DFT results

[DFT-HSE06] Ti3VC2P2 (P-3m1, no. 164): average volume per atom = 11.9 Å³ per atom
[PET-OMAD-S (machine-learned potential)] TiNb2WC4 (R3m): lowest q = 0 optical phonon frequency ν_opt (minus sign if imaginary) = 78.77 cm-1
[PBEsol+SOC] TaMnNi2 (P4/mmm, no. 123): DOS near EF (about ±0.2 eV) = 0.563 states/eV per atom, max. atomic spin moment ms = 1.828 μ_B, largest absolute orbital contribution to an atom's magnetic moment = 0.023 μ_B
[PBE0@PBE] defect chalcopyrite mercury gallium telluride: calculated band gap Eg = 1.97 eV